First-principles data

Compound & Symmetry & System & Functional & Remark & Result \\
\hline
MgTe & Cmc21 & P substituting for Te, under +1.5% of biaxial strain in the (10-10) plane, 1 in 16 & vdW-DF-cx & doubtful: the moment doesn't fit the electron count, so bands are partly filled on this k-mesh & net magnetic moment of the simulation cell (spin only) 0.750 μB; largest on-site spin moment 0.306 μB \\
Li$_{2}$Si$_{2}$O$_{5}$ & P2 & vanadium-on-Si substitution, substituted fraction x = 1/8 & r2SCAN meta-GGA & - & net magnetic moment of the simulation cell (spin only) 1 μB; largest on-site spin moment 0.953 μB \\
InGaSSe & P3m1 & Cl-on-S substitution (Cl$_\text{S}$) (next to 3 In), substituted fraction x = 1/8 & PBE+D3(BJ) & doubtful: the moment doesn't fit the electron count, so bands are partly filled on this k-mesh & net magnetic moment of the simulation cell (spin only) 0.555 μB; largest on-site spin moment 0.039 μB \\
NaNCO & R3m & neutral vacancy on the Na sublattice (V$_\text{Na}$), supercell size: 52 atoms & r2SCAN+D4 & - & net magnetic moment of the simulation cell (spin only) 1 μB; largest on-site spin moment 0.040 μB \\
ZnO & - & N-on-O substitution (N$_\text{O}$), 5.56% N substitution & DFT (PBEsol) & doubtful & net magnetic moment of the simulation cell (spin only) 0.905 μB \\
ordered GaSe$_{0.625}$S$_{0.375}$ & P3m1 & Fe-on-Ga substitution (Fe$_\text{Ga}$) (site 7 of 8), substituted fraction x = 1/24 & DFT-LDA & doubtful: the moment doesn't fit the electron count, so bands are partly filled on this k-mesh & net magnetic moment of the simulation cell (spin only) 4.077 μB; largest on-site spin moment 3.247 μB \\
BaMn$_{2}$Sb$_{2}$ & I4/mmm & neutral vacancy on the Ba sublattice (V$_\text{Ba}$), supercell size: 25 atoms & r2SCAN meta-GGA & - & net magnetic moment of the simulation cell (spin only) 0.000 μB; largest on-site spin moment 4.130 μB \\
MnS & I$\bar{4}$m2 & neutral O at an interstitial site (O$_\text{i}$), supercell size: 32 atoms & DFT (PBE) & - & net magnetic moment of the simulation cell (spin only) 0.002 μB; largest on-site spin moment 4.007 μB \\